When fcc Ir [Fm-3m] (averaged over orientations, single crystal with fully diffuse surfaces) is calculated with PBEsol + a Boltzmann size-effect model (remark: not checked against measurements), the square-wire resistivity at 295 K (5 nm wide) is 11.4 μΩ cm, the square-wire resistivity at 295 K (10 nm wide) is 7.77 μΩ cm, the square-wire resistivity at 295 K (20 nm wide) is 5.93 μΩ cm and the square-wire resistivity at 295 K (50 nm wide) is 4.88 μΩ cm.
We ran r²SCAN + a Boltzmann size-effect model on NiB [Cmcm] ((111) top surface, current in that plane and perpendicular to [1-10], single crystal with fully diffuse surfaces) (remark: not checked against measurements; its bulk resistivity comes from a calculation that missed its lab check) and found that its square-wire resistivity at 295 K (5 nm wide) is 28.7 μΩ cm, its square-wire resistivity at 295 K (10 nm wide) is 19.1 μΩ cm and its square-wire resistivity at 295 K (20 nm wide) is 14.2 μΩ cm.